Task: estimate the PBEsol on HSE06 geometries result for the C_N defect in AlN (aluminum nitride) (charge +1, spin 1, about C1 symmetry, nucleus: Al with 3 N at 1.84 to 1.87 Å and 1 C at 2.04 Å, 2.04 Å from the atom with the most spin).
Answer: ²⁷Al quadrupolar coupling constant 8.25 MHz and atomic spin population (Voronoi partitioning) 0.049 electrons

Q: What does DD-PBE0 on HSE06 geometries give for the H_i-Mg_Al complex in corundum (aluminium oxide) (charge -1, spin 1/2, about C3 symmetry, nucleus: Al with 6 O at 1.88 to 1.97 Å and 1 H at 1.91 Å, 1.91 Å from the atom with the most spin) (remark: this charge is never the stable one)?
A: The ²⁷Al quadrupolar coupling constant is 0.99 MHz and the atomic spin population (Voronoi partitioning) is 0.003 electrons.